Computed values

At the PBE0@PBE level, a sheet of rhombohedral Ga2TeSe (space group R3m) (3-layer slab) (remark: doubtful) shows a VBM depth below vacuum of 5.04 eV.

At the r²SCAN level, a Si(111) slab (d_slab = 9.4 Å, hydrogen termination) shows a VBM depth below vacuum of 4.95 eV.

According to HSE06@PBE, a sheet of MoSeS (remark: doubtful) has a VBM depth below vacuum of 5.56 eV.

According to GGA-PBEsol, a neutral vacancy on the germanium sublattice (V(Ge)) (site 2 of 2) in a sheet of GeAsSe (periodic cell with 24 atoms) has a VBM depth below vacuum of 5.17 eV.

According to r2SCAN+D3(BJ), a sheet of monoclinic Pt2SSe3 (space group Pm) (2-layer slab) (remark: doubtful) has a VBM depth below vacuum of 5.70 eV.

At the PBEsol+D3 level, an antifluorite Li2Se(111) slab (space group Fm-3m) (slab thickness = 17.2 Å) shows a VBM depth below vacuum of 4.39 eV.

At the PBEsol+D3(BJ) level, a rhombohedral CdZnTe2(11-20) slab (space group R3m) (slab thickness = 8.8 Å) shows a VBM depth below vacuum of 5.31 eV.

At the revTPSS level, an orthorhombic PbGeSSe(100) slab (space group Pmn2_1) (slab thickness = 8.1 Å) shows a VBM depth below vacuum of 4.64 eV.

At the r²SCAN level, a cubic Cs2SiF6(110) slab (space group Fm-3m) (slab thickness = 12.5 Å) shows a VBM depth below vacuum of 8.17 eV.

According to GGA-PBEsol, a cubic Cs3AlF6(110) slab (space group Fm-3m) (slab thickness = 13.0 Å) has a VBM depth below vacuum of 6.50 eV.

According to GGA-PBE, the (110) surface of chalcopyrite AgInSe2 (space group I-42d) (6.6 Å film) has a VBM depth below vacuum of 5.65 eV.

At the LDA level, a (001) film of YN (ca. 15 Å thick, outermost yttrium exchanged for scandium) shows a VBM depth below vacuum of 4.59 eV.

According to HSE06@PBE, a sheet of InBr3 (space group C2/m) (2 layers) has a VBM depth below vacuum of 8.06 eV.

At the GGA-PBEsol level, a rhombohedral InVC2(11-20) slab (space group R3m) (slab thickness = 6.8 Å) shows a VBM depth below vacuum of 4.09 eV.

At the r2SCAN+D4 level, a trigonal InAlSb2(11-20) slab (space group P3m1) (slab thickness = 6.7 Å) shows a VBM depth below vacuum of 5.15 eV.

At the vdW-DF-cx level, a sheet of orthorhombic SnO (space group Pbcm) (2-layer slab) shows a VBM depth below vacuum of 4.86 eV. As measured, SnO (P4/nmm) has an ionisation energy of 4.65 eV (film, p-type, measured in air, photoelectron spectroscopy in air).

According to HSE06@PBE, a tetragonal CsTlClI(110) slab (space group P4mm) (slab thickness = 10.3 Å) has a VBM depth below vacuum of 5.43 eV.

According to SCAN, the (010) surface of Al2GeSiO7 (space group Cm) (11.8 Å film) has a VBM depth below vacuum of 7.40 eV.

At the r²SCAN level, the (11-20) surface of In3NP2 (space group P3m1) (5.9 Å film) shows a VBM depth below vacuum of 5.20 eV.

At the PBE+D3 level, a tetragonal Ag3Br2I(110) slab (space group I4/mmm) (slab thickness = 5.8 Å) shows a VBM depth below vacuum of 5.48 eV.

At the PBE0@PBE level, a sheet of trigonal WSSe (space group P-3m1) (1 layer thick) (remark: doubtful) shows a VBM depth below vacuum of 5.61 eV.

According to GGA-PBE, a monoclinic InGaPAs(010) slab (space group Cm) (slab thickness = 10.3 Å) has a VBM depth below vacuum of 5.02 eV.

At the GGA-PBE level, a rhombohedral AuSbTe2(11-20) slab (space group R3m) (slab thickness = 4.1 Å) shows a VBM depth below vacuum of 3.99 eV.

At the GGA-PBE level, a trigonal Al3NPAs(11-20) slab (space group P3m1) (slab thickness = 7.3 Å) shows a VBM depth below vacuum of 5.37 eV.